DFT results

orthorhombic perovskite SrSnO₃ (Pnma), S_O center (5-fold site), 4.17% S substitution by HSEsol => calculated largest eigenvalue gap in the neighborhood of the Fermi level 3.149 eV, calculated occupied-unoccupied gap 3.149 eV [lab value: SrSnO3 (Pnma): optical gap = 3.88 eV (298 K, direct allowed transition, undoped, UV-visible absorption)]
ordered GaTe₀.₁₂₅Se₀.₅S₀.₃₇₅ (P3m1), neutral V_Se center (site 2 of 4), 48-atom host supercell by DD-RSH-CAM => calculated largest eigenvalue gap in the neighborhood of the Fermi level 0.563 eV, calculated occupied-unoccupied gap 0.563 eV
cubic BN, Cl_N center, 1-in-16 replacement by HSE => calculated largest eigenvalue gap in the neighborhood of the Fermi level 3.388 eV, calculated occupied-unoccupied gap 0.000 eV [lab value: undoped BN (zincblende, F-43m): band gap = 6.4 eV (300 K, indirect)]
CuAlSeTe (Cc) by DD-RSH-CAM+SOC => calculated largest eigenvalue gap in the neighborhood of the Fermi level 2.480 eV, calculated occupied-unoccupied gap 2.480 eV
Ag2 Mg1 Se4 Sn1 (I-42m) by MN15-L (remark: doubtful) => calculated largest eigenvalue gap in the neighborhood of the Fermi level 0.722 eV
ordered SiS₀.₅Se₁.₅ (Cm), Sb_Si center, 12.5% Sb substitution by HSE06+D3(BJ) (remark: doubtful: the cells may be in different spin or electronic states, so their differences needn't come from the stated change) => calculated largest eigenvalue gap in the neighborhood of the Fermi level 1.069 eV, calculated occupied-unoccupied gap 0.000 eV
La2 Na1 Nb1 O6 (R3) by HSE => calculated largest eigenvalue gap in the neighborhood of the Fermi level 5.336 eV, calculated occupied-unoccupied gap 5.336 eV
ordered Mg₀.₂₅Zn₀.₇₅Se₀.₅Te₀.₅ (P3m1), Sb_Zn center (next to 1 Se and 3 Te), 1-in-12 replacement by HSE (remark: doubtful) => calculated largest eigenvalue gap in the neighborhood of the Fermi level 0.849 eV, net magnetic moment of the simulation cell (spin only) 1 μ_B, maximum spin magnetic moment on a single atom 0.363 μ_B